Calculated properties

Q: What does N12 give for Mg₆Ni₂Ag (C2/m, monoclinic)?
A: The density of states within about 0.4 eV of the Fermi level is 0.431 states/eV per atom.

Q: What does r²SCAN-L give for a neutral Au-on-Si antisite in Au5SiSb (P4/mmm) (28-atom cell)?
A: The density of states within about 0.4 eV of the Fermi level is 0.298 states/eV per atom.

Task: estimate the LDA+U result for Rh₂WO₆ (P4₂/mnm, tetragonal).
Answer: density of states within about 0.4 eV of the Fermi level 0.334 states/eV per atom

Task: estimate the HISS result for substitutional titanium on the tantalum site (site 2 of 2) in HfTaNbC₃ (P4mm, tetragonal) (on 1 of 8 sublattice sites).
Answer: density of states within about 0.4 eV of the Fermi level 0.223 states/eV per atom

Q: What does LAK give for orthorhombic PtSi (Pnma)?
A: The density of states within about 0.4 eV of the Fermi level is 0.248 states/eV per atom.

Task: estimate the r²SCAN+SOC result for NbW₃CN₃ (Cm, monoclinic).
Answer: density of states within about 0.4 eV of the Fermi level 0.354 states/eV per atom

Q: What does optB88-vdW give for Zr₂PdAl (P4/mmm, tetragonal)?
A: The density of states within about 0.4 eV of the Fermi level is 0.771 states/eV per atom.

Task: estimate the rVV10 result for substitutional chlorine on the selenium site (site 6 of 7) in ordered Sn₀.₅Ge₀.₅S₀.₂₅Se₁.₇₅ (P1, triclinic) (on 1 of 14 sublattice sites).
Answer: density of states within about 0.4 eV of the Fermi level 0.295 states/eV per atom

Q: What does mBEEF give for a neutral Hf vacancy (site 4 of 4) in Hf4NbC2N3 (Cm) (30-atom cell)?
A: The density of states within about 0.4 eV of the Fermi level is 0.232 states/eV per atom.

Q: What does LDA give for Zn substituting for In in InTe (Fm-3m) (1 in 16)?
A: The density of states within about 0.4 eV of the Fermi level is 0.419 states/eV per atom.

Q: What does r²SCAN give for substitutional calcium on the yttrium site in YRhPtSi₂ (Cmme, orthorhombic) (on 1 of 6 sublattice sites)?
A: The density of states within about 0.4 eV of the Fermi level is 0.314 states/eV per atom.

Task: estimate the HSE06 result for substitutional molybdenum on the titanium site (next to 3 Ni and 11 Ti) in Ti₁₃Ni₂ (P1̄, triclinic) (Mo doping level: 3.85%).
Answer: density of states within about 0.4 eV of the Fermi level 0.700 states/eV per atom

Q: What does HISS give for a neutral Ni vacancy (8-fold site) in YNi4Ga6 (P-6m2) (33-atom cell)?
A: The density of states within about 0.4 eV of the Fermi level is 0.271 states/eV per atom.

Task: estimate the r²SCAN result for substitutional chlorine on the sulfur site (4-fold site) in V₃S₄ (P6₃/m, hexagonal) (Cl doping level: 6.25%).
Answer: density of states within about 0.4 eV of the Fermi level 0.452 states/eV per atom

Q: What does HSE06 give for Mg₂Y₃Sc (P4/mmm, tetragonal)?
A: The density of states within about 0.4 eV of the Fermi level is 0.975 states/eV per atom.

Task: estimate the r²SCAN result for a neutral nickel-site vacancy (5-fold site) in YNi₃Si₃ (I4/mmm, tetragonal) (calculated in a cell of 28 atoms).
Answer: density of states within about 0.4 eV of the Fermi level 0.394 states/eV per atom